First-principles data

We ran HSE06 band edges on the r2SCAN+rVV10 line-up on a shorted capacitor of polar (Pca21) Hf0.5Zr0.5O2 (001) between Ti-ended TiN(111) electrodes (8 cation planes thick, ordered alloy, rock-salt TiN strained to fit the film, single domain, polarization counted from cubic fluorite, with Sn in place of all the outermost cations at its top interface, polarized away from the top interface) (remark: this method missed its lab check; an interface reacted; the film became distorted at an interface) and found that its electron Schottky barrier height with polarization pointing away from the interface is 3.01 eV, its E$_{C}$ − E$_{F}$ at the interface that the polarisation points towards is 1.07 eV, its Φ$_{p}$ (P pointing away from the interface) is 2.74 eV and its hole injection barrier at the electrode to which the polarization points is 4.67 eV.
We ran RPBE on r2SCAN+rVV10 geometries on (001)-oriented polar orthorhombic Hf$_{0.5}$Zr$_{0.5}$O$_{2}$ (space group Pca2_1) between short-circuited (110)-oriented molybdenum electrodes (8 cation planes thick, ordered alloy, bcc Mo strained to fit the film, abrupt single-domain model, polarization counted from cubic fluorite, with Zr in place of all the outermost cations at its top interface, polarized away from the top interface) (remark: the same calculation in HSE06 missed its lab check) and found that its electron Schottky barrier height with polarization pointing away from the interface is 1.62 eV, its E$_{C}$ − E$_{F}$ at the interface that the polarisation points towards is 1.34 eV, its Φ$_{p}$ (P pointing away from the interface) is 2.53 eV and its hole injection barrier at the electrode to which the polarization points is 2.82 eV.